Crystal & Symmetry & Functional & VB1–VB2 splitting [eV] \\
\hline
Mg2Ga2Se4S & P-3m1 & r²SCAN+rVV10 & 0.00 \\
KNaTl2O2 & Cm & DFT-r2SCAN & 0.89 \\
Li3IrH4 & Cmcm & DFT-r2SCAN & 0.00 \\
K2TlLaO4 & P2/m & DFT-r2SCAN & 0.00 \\